DFT results

BiAsSe₂Te, ultrathin sheet by PBEsol → electron affinity χ 4.9 eV
ordered Sn₃Mg₀.₅Zn₀.₅O₄, ultrathin sheet, isotropic in-plane strain of +1% by r2SCAN (remark: doubtful) → electron affinity χ 2.1 eV
TiSn₂Se₆, ultrathin sheet, uniaxial ε = +1.5% along the shortest lattice translation by HSE06 → electron affinity χ 5.5 eV
ZrSe₃, ultrathin sheet, isotropic in-plane strain of +1.6% by r2SCAN → electron affinity χ 4.9 eV
GaSbSeTe₂, ultrathin sheet by HSE03 (remark: doubtful) → electron affinity χ 4.4 eV
Sb₂SSeI₂, ultrathin sheet, isotropic in-plane strain of +1.5% by PBE+D3(BJ) → electron affinity χ 4.4 eV
BiSbTe₃, ultrathin sheet, isotropic in-plane strain of +2% by LDA → electron affinity χ 4.9 eV
GeYSbTe₄, ultrathin sheet by PBE (remark: doubtful) → electron affinity χ 5.2 eV
ScSb₃Te₆, ultrathin sheet by BLYP (remark: doubtful) → electron affinity χ 4.0 eV
WTe₂, ultrathin sheet, isotropic in-plane strain of +3% by PBEsol → electron affinity χ 4.0 eV
Bi₃SbSe₆, ultrathin sheet by PW91 (remark: doubtful) → electron affinity χ 5.0 eV
ordered In₀.₅Ga₀.₅S₀.₅Se₀.₅, ultrathin sheet by HSE06 → electron affinity χ 4.3 eV
ordered In₀.₇₅Ga₀.₂₅Se₀.₇₅S₀.₂₅, ultrathin sheet, isotropic in-plane strain of -0.75% by LDA → electron affinity χ 4.4 eV
Sc₂SeTe₂, ultrathin sheet, -1.2% in-plane uniaxial strain perpendicular to the shortest lattice vector by PBE (remark: doubtful) → electron affinity χ 4.7 eV
BiSbSe₃, ultrathin sheet by PBE → electron affinity χ 5.1 eV
ordered PbS₀.₅Se₀.₅, ultrathin sheet by PBEsol (remark: doubtful) → electron affinity χ 3.2 eV